Simulation summary

DFT (r2SCAN) predicts that hexagonal titanium gold gallium carbide (Ti4AuGaC2) (P-6m2, #187) has a formation energy of -0.8 eV per atom. DFT-PBEsol predicts that monoclinic MgZr3Ru4 intermetallic (C2/m, #12) has a density of states within about 0.4 eV of the Fermi level of 0.518 states/eV per atom.